compound; symmetry; case; theory; remark; result
bare Mo(110); -; "surface Mo atom (bonded to H and 10 Mo, and to 2 C of the adsorbate; 0.1 Å above the adsorbate-free surface's top heavy atom) beside reacted EtI (split into C2H5 (on Mo) and I (on Mo)), coverage 0.89 per nm²"; r²SCAN on r²SCAN+rVV10 geometries; other products may be lower; "ground-state Bader charge of Mo 0.21 e; Q_Bader of Mo (final state, incl. core-hole charge) -0.22 e"
Ta4N3; I4/mmm; Mo migration by the vacancy mechanism, an ordered alloy, on Ta's site, paired with a vacancy of Ta; r2SCAN; -; "Bader charge of Mo in the lowest-energy configuration 0.89 e; Mo magnetic moment in the lowest-energy configuration 0.0 μ_B; relaxation volume in the lowest-energy state -4.6 Å^3; d_min(Mo-N) in the lowest-energy configuration 2.21 Å"
Si(111), with one H on each top Si atom; -; "Mo atom (in ClMoO2; bonded to 2 O and Cl, and to Si of the surface) of the adsorbed product of the step Si-H* + MoO2Cl2 → Si-MoO2Cl* + HCl, coverage 0.87 per nm²"; r²SCAN on r²SCAN+rVV10 geometries; the product may have lower forms; ground-state Bader charge of Mo 2.00 e
2H-moly disulfide; P6_3/mmc; chlorine-for-sulfur substitution neighboring an oxygen-for-sulfur substitution, 2H polytype, at the measured lattice, charge +1, atom: Mo with 1 O at 2.05 Å, 4 S at 2.39 Å and 1 Cl at 2.48 Å, 2.1 Å from the defect; r2SCAN; -; "ground-state Bader charge of Mo 1.40 e; change in Mo Bader charge relative to the perfect crystal 0.14 e"
NiAl; Pm-3m; Mo on Al's site; r2SCAN; -; "partial charge on molybdenum from Bader analysis 0.45 e; Mo site moment, m(Mo) 0.0 μ_B; relaxation volume 4.8 Å^3; shortest molybdenum-nickel distance 2.49 Å; shortest molybdenum-aluminum distance 2.88 Å"